With MACE-MPA-0 (machine-learned potential), we obtain for ordered BaZr0.5Ti0.5O3 (P4/mmm) (ε_biax = -2.4% in the (001) plane) an energy relative to the unstrained cell of 17.53 meV/atom and a mean in-plane stress, positive in tension of -8.696 GPa.

Calculations on Hf3ZrO8 (P-4m2) (+1% uniaxial strain along [100]) with PBE yield an energy relative to the unstrained cell of 0.688 meV/atom and a uniaxial stress, positive in tension of 2.094 GPa.

With PET-MAD-S 1.6 (machine-learned potential), we obtain for rhombohedral perovskite KNbO3 ([0001] axis strained uniaxially by +1%) an energy relative to the unstrained cell of 0.787 meV/atom and a uniaxial stress, positive in tension of 1.874 GPa.

Calculations on Pb6S5Se (C2/m) (+3% biaxial strain in the (001) plane) with r2SCAN yield an energy relative to the unstrained cell of 13.50 meV/atom and a mean in-plane stress, positive in tension of 2.612 GPa.